isolated system of one neutral antimony atom and one neutral lead atom, lowest potential curve found, separated-atom asymptote set to zero / scalar-relativistic r2SCAN (remark: not checked against measurements) / interaction energy (0.9 Å apart): 577.0 eV / interaction energy (1 Å apart): 366.4 eV / interaction energy (1.1 Å apart): 233.9 eV
an isolated pair of neutral P and Rh atoms, lowest electronic state found, relative to the separate atoms / scalar-relativistic Hartree-Fock (remark: not checked against measurements) / interaction energy (0.2 Å apart): 12005.5 eV / interaction energy (0.25 Å apart): 7362.0 eV / interaction energy (0.3 Å apart): 4858.1 eV / interaction energy (0.35 Å apart): 3388.7 eV / interaction energy (0.4 Å apart): 2391.9 eV / interaction energy (0.45 Å apart): 1707.5 eV
an isolated pair of neutral H and Nb atoms, lowest electronic state found, relative to the separate atoms / scalar-relativistic MP2 (remark: not checked against measurements) / interaction energy (0.25 Å apart): 542.1 eV / interaction energy (0.3 Å apart): 375.5 eV / interaction energy (0.35 Å apart): 271.5 eV / interaction energy (0.4 Å apart): 200.3 eV / interaction energy (0.45 Å apart): 149.0 eV / interaction energy (0.5 Å apart): 111.5 eV
isolated system of one neutral palladium atom and one neutral iodine atom, lowest potential curve found, separated-atom asymptote set to zero / scalar-relativistic Hartree-Fock (remark: not checked against measurements) / interaction energy (0.35 Å apart): 9109.5 eV / interaction energy (0.4 Å apart): 6314.6 eV / interaction energy (0.45 Å apart): 4581.2 eV / interaction energy (0.5 Å apart): 3413.7 eV / interaction energy (0.6 Å apart): 1946.9 eV / interaction energy (0.7 Å apart): 1129.1 eV
an isolated pair of neutral P and Hg atoms, lowest electronic state found, relative to the separate atoms / scalar-relativistic Hartree-Fock (remark: not checked against measurements) / interaction energy (0.6 Å apart): 970.2 eV / interaction energy (0.7 Å apart): 583.6 eV / interaction energy (0.8 Å apart): 360.2 eV / interaction energy (0.9 Å apart): 223.6 eV / interaction energy (1 Å apart): 140.3 eV / interaction energy (1.1 Å apart): 89.87 eV
isolated system of one neutral argon atom and one neutral zirconium atom, lowest potential curve found, separated-atom asymptote set to zero / scalar-relativistic ωB97M-V (remark: not checked against measurements) / interaction energy (0.25 Å apart): 7845.3 eV / interaction energy (0.3 Å apart): 5155.4 eV / interaction energy (0.35 Å apart): 3596.4 eV / interaction energy (0.4 Å apart): 2546.7 eV / interaction energy (0.45 Å apart): 1809.6 eV / interaction energy (0.5 Å apart): 1324.2 eV
isolated system of one neutral vanadium atom and one neutral gallium atom, lowest potential curve found, separated-atom asymptote set to zero / scalar-relativistic PBE0 (remark: not checked against measurements) / interaction energy (0.6 Å apart): 640.6 eV / interaction energy (0.7 Å apart): 374.0 eV / interaction energy (0.8 Å apart): 232.7 eV / interaction energy (0.9 Å apart): 149.0 eV / interaction energy (1 Å apart): 95.19 eV / interaction energy (1.1 Å apart): 60.60 eV
isolated system of one neutral argon atom and one neutral rhenium atom, lowest potential curve found, separated-atom asymptote set to zero / scalar-relativistic Hartree-Fock (remark: not checked against measurements; lacks spin-orbit coupling, which matters here) / interaction energy (1.6 Å apart): 16.05 eV / interaction energy (1.8 Å apart): 8.220 eV / interaction energy (2 Å apart): 4.497 eV / interaction energy (2.2 Å apart): 2.658 eV / interaction energy (2.4 Å apart): 1.671 eV / interaction energy (2.6 Å apart): 1.084 eV
an isolated pair of neutral Cd and Re atoms, lowest electronic state found, relative to the separate atoms / scalar-relativistic LDA (remark: not checked against measurements; lacks spin-orbit coupling, which matters here) / interaction energy (1.1 Å apart): 167.7 eV / interaction energy (1.2 Å apart): 108.4 eV / interaction energy (1.3 Å apart): 71.05 eV / interaction energy (1.4 Å apart): 47.16 eV / interaction energy (1.5 Å apart): 31.66 eV / interaction energy (1.6 Å apart): 21.04 eV
isolated system of one neutral nitrogen atom and one neutral cadmium atom, lowest potential curve found, separated-atom asymptote set to zero / scalar-relativistic Hartree-Fock (remark: not checked against measurements) / interaction energy (0.45 Å apart): 946.9 eV / interaction energy (0.5 Å apart): 702.7 eV / interaction energy (0.6 Å apart): 388.9 eV / interaction energy (0.7 Å apart): 222.7 eV / interaction energy (0.8 Å apart): 134.1 eV / interaction energy (0.9 Å apart): 84.25 eV
isolated system of one neutral sodium atom and one neutral chromium atom, lowest potential curve found, separated-atom asymptote set to zero / scalar-relativistic MP2 (remark: not checked against measurements) / interaction energy (1 Å apart): 57.35 eV / interaction energy (1.1 Å apart): 37.60 eV / interaction energy (1.2 Å apart): 24.79 eV / interaction energy (1.3 Å apart): 16.30 eV / interaction energy (1.4 Å apart): 10.92 eV / interaction energy (1.5 Å apart): 7.453 eV
isolated system of one neutral xenon atom and one neutral rhenium atom, lowest potential curve found, separated-atom asymptote set to zero / scalar-relativistic CCSD(T) (remark: not checked against measurements; lacks spin-orbit coupling, which matters here) / interaction energy (1.2 Å apart): 145.2 eV / interaction energy (1.3 Å apart): 98.00 eV / interaction energy (1.4 Å apart): 66.31 eV / interaction energy (1.5 Å apart): 44.95 eV / interaction energy (1.6 Å apart): 30.64 eV / interaction energy (1.8 Å apart): 14.67 eV